compound, system, method, mean Si–N distance (defect Si to 4 N neighbours) [angstrom], mean Be–N distance (defect Be to 3 N neighbours) [angstrom]
AlN, "Si_{Al}-Be_{Al} associate, C1 geometry, q = 0", PBEsol at r²SCAN's lattice, 1.781, 1.795